Calculated properties

bare silicon (001) wafer surface, 2×1 reconstructed, reaction NH3(g) → NH2* + H* (dissociative adsorption) at the two atoms of one dimer (bare Ge and bare Ge), 2.36 nm² cell by r2SCAN+rVV10 -> length of the new N-Ge bond in the product 1.85 Å, length of the new H-Ge bond in the product 1.53 Å
bare Ge(100), with buckled dimers (p(2×2)), reaction Hf(NMe2)3* → Hf(NMe2)2* + NMe2* (further dissociation; following Hf(NMe2)4 → Hf(NMe2)3* + NMe2*; the grafted Hf is bonded to three Ge of the surface), 1.28 nm² cell by r2SCAN+rVV10 -> length of the new N-Ge bond in the product 1.95 Å